First-principles data

## Mg2PtGa (P63/mmc)
r2SCAN+rVV10 results
density: 7.41 g/cm³
energy above competing phases: -75 meV/atom
cohesive energy: 3.88 eV/atom
states at Fermi level: 0.26 per eV per atom

## Fe2Co3Al (P-3m1)
r²SCAN results
density: 7.66 g/cm³
energy above competing phases: -1 meV/atom
cohesive energy: 4.86 eV/atom
states at Fermi level: 0.15 per eV per atom

## Ni2SrSi2N (#139)
r²SCAN results
density: 5.27 g/cm³
energy above competing phases: 25 meV/atom
cohesive energy: 5.03 eV/atom
states at Fermi level: 0.32 per eV per atom

## MgMoN2 (P63/mmc)
GGA-PBEsol results
density: 6.44 g/cm³
energy above competing phases: -253 meV/atom

## GaAg2Te3 (#9)
r2SCAN+rVV10 results
density: 6.11 g/cm³
energy above competing phases: 49 meV/atom
cohesive energy: 2.97 eV/atom
states at Fermi level: 0.49 per eV per atom

## Pd5Y3 (#189)
r2SCAN+rVV10 results
density: 8.34 g/cm³
energy above competing phases: 31 meV/atom
cohesive energy: 5.30 eV/atom
states at Fermi level: 0.48 per eV per atom

## IrNiCl6 (#163)
r2SCAN+rVV10 results
density: 4.50 g/cm³
energy above competing phases: -27 meV/atom
cohesive energy: 3.41 eV/atom

## hexagonal bismuth orthophosphate (#152)
r2SCAN+rVV10 results
density: 5.59 g/cm³
energy above competing phases: 35 meV/atom
cohesive energy: 5.03 eV/atom
observed: density 5.534 g/cm³ (ximengite, X-ray)

## Ti3Co2In3 (P-62m)
r²SCAN results
density: 7.55 g/cm³
energy above competing phases: 44 meV/atom
cohesive energy: 4.12 eV/atom
states at Fermi level: 0.50 per eV per atom

## Ag2Pt (#164)
r²SCAN results
density: 13.94 g/cm³
energy above competing phases: 0 meV/atom
cohesive energy: 3.86 eV/atom
states at Fermi level: 0.35 per eV per atom

## SnGaCuS4 (#91)
r2SCAN+rVV10 results
density: 4.73 g/cm³
energy above competing phases: 34 meV/atom
cohesive energy: 3.87 eV/atom

## WSiO5 (Cc)
r²SCAN results
density: 5.46 g/cm³
energy above competing phases: 46 meV/atom
cohesive energy: 6.40 eV/atom

## copper (#225)
r2SCAN+rVV10 results
density: 9.34 g/cm³
cohesive energy: 4.13 eV/atom
states at Fermi level: 0.283 per eV per atom
observed: density 8.93 g/cm³ (wire), cohesive energy 336 kJ/mol (0 K)

## MgSc2N (#166)
r²SCAN results
density: 3.01 g/cm³
energy above competing phases: 34 meV/atom
cohesive energy: 4.72 eV/atom
states at Fermi level: 0.48 per eV per atom

## Pd4Ba3P4 (#47)
r²SCAN results
density: 6.70 g/cm³
energy above competing phases: 28 meV/atom
cohesive energy: 4.26 eV/atom
states at Fermi level: 0.29 per eV per atom

## BiSb2Te3 (#164)
r2SCAN+rVV10 results
density: 6.92 g/cm³
energy above competing phases: 8 meV/atom
cohesive energy: 2.74 eV/atom
states at Fermi level: 0.01 per eV per atom

## TiSi26C27 (F-43m)
r2SCANh results
density: 3.27 g/cm³
energy above competing phases: 45 meV/atom

## Ni4YAs2 (#136)
r²SCAN results
density: 8.10 g/cm³
energy above competing phases: 9 meV/atom
cohesive energy: 4.71 eV/atom
states at Fermi level: 0.73 per eV per atom

## SmPdGa (Pnma)
r²SCAN results
density: 8.91 g/cm³
energy above competing phases: -32 meV/atom
states at Fermi level: 0.56 per eV per atom

## Sc3Ge4 (Cmcm)
revTPSS results
density: 5.43 g/cm³
states at Fermi level: 0.32 per eV per atom

## Ta2Zr3C5 (#166)
r²SCAN results
density: 9.47 g/cm³
energy above competing phases: 6 meV/atom
cohesive energy: 8.02 eV/atom
states at Fermi level: 0.24 per eV per atom

## Cu3Ni (#221)
r²SCAN results
density: 9.30 g/cm³
energy above competing phases: 32 meV/atom
cohesive energy: 4.05 eV/atom
states at Fermi level: 0.47 per eV per atom

## Al3GaU2 (#166)
r²SCAN results
density: 9.04 g/cm³
energy above competing phases: 6 meV/atom
cohesive energy: 4.39 eV/atom
states at Fermi level: 0.86 per eV per atom

## MoS7F48 (#229)
rev-vdW-DF2 results
density: 2.43 g/cm³
energy above competing phases: 10 meV/atom

## Ta8ScTm7C16 (#2)
r²SCAN results
density: 11.81 g/cm³
energy above competing phases: 5 meV/atom
states at Fermi level: 0.14 per eV per atom

## In3La9O2 (#164)
r²SCAN results
density: 6.70 g/cm³
energy above competing phases: 59 meV/atom
cohesive energy: 4.64 eV/atom
states at Fermi level: 0.69 per eV per atom

## Ti3Rh5 (Pbam)
r²SCAN results
density: 9.52 g/cm³
energy above competing phases: -28 meV/atom
cohesive energy: 5.98 eV/atom
states at Fermi level: 0.49 per eV per atom

## Hf3O3N2 (#63)
r²SCAN results
density: 9.10 g/cm³
energy above competing phases: 25 meV/atom
cohesive energy: 7.61 eV/atom

## TaMoN (P4/nmm)
LDA results
density: 13.51 g/cm³
energy above competing phases: -5 meV/atom
states at Fermi level: 0.24 per eV per atom

## alpha-dialuminum trisulfide, non-spin-polarized
r²SCAN results
density: 2.28 g/cm³
cohesive energy: 4.45 eV/atom
observed: Al2S3 (P61): density 2.32 g/cm³ (single crystal), cohesive energy 4.59 eV per atom (heats of formation)

## Li2NiSn3O8 (R-3m)
r2SCAN+U results
density: 5.58 g/cm³
energy above competing phases: 9 meV/atom

## ZrCuCsSe3 (#63)
r²SCAN results
density: 5.36 g/cm³
energy above competing phases: -76 meV/atom
cohesive energy: 4.32 eV/atom